Computed values

| compound | symmetry | system | functional | remark | result |
|---|---|---|---|---|---|
| reaction Rh(CH2CHCHCH2)(Cp)* → Rh(Cp)* + CH2CHCHCH2* on Rh(211) precovered with 7.3 CO per nm² | - | 1.78 nm² of surface per periodic cell | harmonic transition-state theory on optB88-vdW//rev-vdW-DF2 | the same calculation in rev-vdW-DF2 missed its lab check on clean surfaces' barriers; the saddle has no imaginary mode on a rigid slab; a lower path may have been missed; may be too fast, as any rise to the separated fragments isn't counted | 200 °C forward rate constant, log10(k/s⁻¹) 10.4; 300 °C forward rate constant, log10(k/s⁻¹) 10.7; 400 °C forward rate constant, log10(k/s⁻¹) 10.9; log10 γ (reaction probability per gas-phase collision with the surface, no blocking by the layer, 300 °C) 0.0 |
| amorphous Ga-Zn-O with Ga:Zn = 1:2 | - | O atom (bonded to 4 Zn; 2.94 Å from the defect) at an O vacancy (charge +2; the missing O was bonded to 1 Ga and 2 Zn; nearest metals Zn at 2.3 Å, Zn at 2.6 Å, Ga at 2.9 Å, Zn at 3.1 Å and Zn at 3.1 Å) | LAK on r²SCAN geometries | such values missed their lab check; a learned potential made the glass | C_Q(¹⁷O) 1.28 MHz |
| Si36O75H6 model of amorphous SiO2 with a 1:6 OH-to-Si ratio | - | reaction Si-O + HBr → Si-Br + H-O of one molecule with one Si-O bond, pre-reaction complex at a representative 1.61 Å Si–O bond, attacked Si coordinated by 4 O, leaving O by 2 Si at 156° to that bond | r²SCAN+rVV10 | the glass is a bond-switching model | distance between the attacked Si and the leaving O 1.62 Å; distance from the molecule-derived Br to the attacked Si site 4.04 Å; internuclear distance r from the transferred H to the Br of the attacking molecule 1.42 Å; d(O_leaving–H_transferred) 2.46 Å |
| free-standing (001) slab of tetragonal (P42/nmc) Hf0.5Zr0.5O2 with 6 cation layers | - | hkl for a, b, c = 3.6, 3.6, 5.2 Å, Hf and Zr on alternating planes, lateral lattice relaxed, per-area values on the as-cut area, no adsorbates | r²SCAN on r²SCAN+rVV10 geometries | not checked against measurements; the film left that phase as it relaxed, and what it became depends on the search | surface excess energy per unit area relative to the parent crystal, averaged over both sides 0.823 J m⁻²; total energy relative to the bulk m-phase (P21/c) 333.1 meV per cation |
| diffusion of the interstitial O along the coincidence interface of tetragonal MoSi2(110) with Ti(0001) | - | coincidence lattice with 4:9 surface cells, θ = 0.1°, ε(Ti) = 2.8%, 2.5% | GGA-PBEsol | the same calculation in r2SCAN missed its lab check; an idealized interface; the defect probably lies lower away from the interface | [-111] migration barrier 1.62 eV; migration energy in the plane, orthogonal to [-111] 1.62 eV; minimum migration barrier over directions, relative to the bulk value 0.75 eV; migration barrier in the easiest direction minus the bulk's, plus the segregation energy -4.79 eV |
| reaction IrCp(CO)2* → IrCp(CO)* + CO* on Ir(111) precovered with 5.6 CO per nm² | - | 1.61 nm² of surface per periodic cell | rev-vdW-DF2 | - | transition-state Ir–C bond length for the bond being broken 3.05 Å; absolute value of the transition-state imaginary frequency, frozen slab 45 1/cm; net QTAIM charge on the adsorbate in the transition state -0.13 e; ZPE correction to E_a,fwd 0.01 eV |
| CH3N(CH3)CH2CH2NCH2 on Al-terminated NiAl(100) | - | - | rev-vdW-DF2 | this method missed its lab check on binding energies | adsorption Gibbs free energy ΔG_ads(T, p) at T = 200 °C and p = 10 Pa, harmonic approximation -1.79 eV; adsorption Gibbs free energy ΔG_ads(T, p) at T = 300 °C and p = 10 Pa, harmonic approximation -1.46 eV; adsorption Gibbs free energy ΔG_ads(T, p) at T = 400 °C and p = 10 Pa, harmonic approximation -1.13 eV |
| Al1 N1 | - | substitutional rhenium impurity at the aluminum site, net spin moment: 1 μB for charge +3, 2 μB for charge +2 | DD-r²SCAN | - | triple donor level (+3/+2) above E_v 0.89 eV; triple donor level (+3/+2) below E_c 5.75 eV |
| SiH3 adsorbed on a (110) molybdenum surface already carrying 1.7 acetylacetonate groups per square nanometer | - | 1.75 nm² cell, acac: acetylacetonate | optB88-vdW//rev-vdW-DF2 | the same calculation in rev-vdW-DF2 missed its lab check on clean surfaces; an adsorbed state may be short-lived; the search may have missed a lower arrangement of the layer; the clean surface's cell may differ in width | adsorption energy relative to that on the clean surface (positive = destabilized) -0.03 eV |
| N1 Ta1 | P-62m | Au impurity, rich limits from the elemental reference phases or the onset of spontaneous vacancy formation, neglecting secondary compound phases | r²SCAN | this method missed its lab check; may not be converged with the cell's size; this route is in doubt | equilibrium activation energy for diffusion by the Ta vacancy mechanism, relative to its most stable site (Ta-rich limit) 6.63 eV; equilibrium E_a for Ta-vacancy-assisted diffusion from the ground-state site, N-rich 3.93 eV |
| α-In2Se3-prototype monolayer AlInSe2Te (top to bottom Se-In-Te-Al-Se) | - | relaxed from polar initial positions, fourfold metal on the lower side, sixfold on the upper | r²SCAN+rVV10 | another form is lower than the polar one | a-axis lattice constant 3.991 Å |
| bulkward diffusion of O at tetragonal-phase MoSi2(110) (Mo/Si termination) | - | most weakly bound O adatom at a coverage of 9.3 atoms/nm² (5 per cell), the rest remaining adsorbed, from its most stable surface site to its most stable subsurface site within 2.15 Å of the surface | RPBE on rescaled rev-vdW-DF2 geometries | not checked against measurements; a whole plane shifted sideways, so it may depend on the slab's size; the highest saddle may be that of a move along the surface; the saddle leads to a state with a displaced host atom; the saddle leads to a state with another adatom moved | overall electronic energy barrier (w/o ZPVE) 0.99 eV |